sodium iodide (Fm-3m, no. 225)
functional: r²SCAN0
cell parameter a: 6.454 Å
measured: a = 6.462 Å (NaCl structure)